Computed values

According to r2SCAN, Ni5CuGa3 (P63/mcm) has a real part of the relative permittivity at 633 nm of -5.9 and an imaginary part of the dielectric function at 633 nm of 11.
According to r2SCAN, BaRh5Sb2 (Immm) has an ε″ (interband, 3 eV) of 10 and an ε″ (interband, 5 eV) of 5.1.
According to r2SCAN, Ir4La2Sn3Zn (P-4m2, tetragonal) has a size of the Zn NMR quadrupolar coupling CQ of 2.88 MHz and a highest pure quadrupole resonance frequency of zinc of 0.863 MHz.
At the r2SCAN level, Mg3Co2Si (Fd-3m) shows a size of the Co NMR quadrupolar coupling CQ of 7.46 MHz, a highest pure quadrupole resonance frequency of cobalt of 1.60 MHz, a main component Vzz of the EFG tensor at Si of -3.06 ×10²¹ V/m² and a silicon electric field gradient (EFG) asymmetry parameter of 0.00.
According to r2SCAN+rVV10, Cl6GeKTm (P312, trigonal) has an average volume per atom of 29 Å3/atom.
At the r2SCAN level, As5Sc4Y (Immm, orthorhombic) shows an average volume per atom of 21 Å3/atom.
At the r2SCAN level, MgMnSn (P4/nmm) shows an incompressibility of 54 GPa.
According to r2SCAN, K3NaZn2F8 (P-3m1) has a m* of holes parallel to the (001) plane of 8.8 mₑ.
At the r2SCAN level, HfO6PuSr2 (C2/m, monoclinic) shows a site-projected magnetic moment of Pu of 3.54 Bohr magnetons.
According to r2SCAN, Au6LaSr2 (P6/mmm, hexagonal) has an unscreened Drude plasma frequency ħω_p of 4.32 eV, a lowest principal unscreened plasma frequency of 3.23 eV, a lowest-energy plasmon of 8.10 eV, a −ε1/ε2 at 633 nm of 0.20, a solar absorptance of an opaque sample of 44 % and a fraction of daylight transmitted by a 10-nm-thick film of 43 %.
At the r2SCAN level, yttrium oxyborate (Cmc2_1, orthorhombic) shows a closest B–O contact distance of 1.50 angstrom and a closest Y–O contact distance of 2.16 angstrom.
According to r2SCAN+rVV10, C11H17NO6 (P2_1, monoclinic) has an effective mass of electrons at an angle of 8° to the normal of the ab plane of 22 mₑ.